Calculated properties

Within GGA-PBEsol, tetragonal Co1 Fe5 Rh2 (space group I4/mmm, tetragonal) is found to have a volume of 12.1 Å³/atom.
CdSiN2 (space group Pna21) was studied in HSE, where its volume equals 11.8 Å³/atom.
Within HSE, SnTiO3 (space group P21/m) is found to have a volume of 15.0 Å³/atom.
monoclinic Al2 Co1 Cu3 (space group C2/m, monoclinic) was studied in PET-OMat-S (machine-learned potential), where its volume equals 12.8 Å³/atom.
Within r²SCAN, Ta9V3Nb2 (space group P1) is found to have a volume of 17.1 Å³/atom.
Within r²SCAN, monoclinic Ga2 Te3 (space group Cc, monoclinic) is found to have a volume of 32.0 Å³/atom.
trigonal Cd6 S1 Se5 (space group P31m, trigonal) was studied in PBEsol+D3(BJ), where its volume equals 27.0 Å³/atom.
Within r²SCAN, orthorhombic C1 Cu1 N1 Se1 (space group Cmc21, orthorhombic) is found to have a volume of 19.6 Å³/atom.